Simulation summary

The band of the S-H stretch of SH bonded to Hf (one mode per cell) at the reacting site after the step O-HfI3* + H2S → O-HfI2(SH)* + HI (earlier: HfI4 binds at O-H and loses I as HI) on α-cristobalite SiO2(101) with 4.9 single silanols per nm² (1.6 nm² cell) was studied in GGA-PBEsol (remark: the product may have lower forms), where its d_avg of the bonds involved in the stretching mode equals 1.360 Å.